crystal	case	theory	remark	nuclear quadrupole coupling constant C_Q of ¹⁷O [MHz]
amorphous In-Ga-Zn oxide (In:Ga:Zn = 3:1:1)	O atom (bonded to 3 In and 1 Zn; 3.59 Å from the defect) at an O vacancy (charge +2; the missing O was bonded to 2 In and 2 Zn; nearest metals In at 2.0 Å, Zn at 2.3 Å, Zn at 2.3 Å, In at 3.0 Å and Zn at 3.4 Å)	HSE06 on r2SCAN geometries	such values missed their lab check; a learned potential made the glass; includes a lasting rearrangement of the glass	2.46